Formula, System, Theory, Remark, Result
beta-trisilicon tetranitride, "N-site P (PN), at the N site with 3 Si neighbors (average distance 1.73 Å), spin moment 0 μB in the +2 charge state and 1 μB in the +1 charge state", r²SCAN, one charge is never the lowest (negative U), mass-weighted displacement ΔQ between charge states +2 and +1 3.77 amu^½ Å; maximum atomic displacement between charge states +2 and +1 0.57 Å
baddeleyite-type hafnium dioxide, "Sr-H pair (Sr_Hf–H_i), total spin moment of 1 μB in the -2 charge state and 0 μB in the -3 charge state", DD-r2SCAN, one charge is never the lowest (negative U); the pair isn't bound at some charges, mass-weighted displacement ΔQ between charge states -2 and -3 4.85 amu^½ Å; maximum atomic displacement between charge states -2 and -3 0.63 Å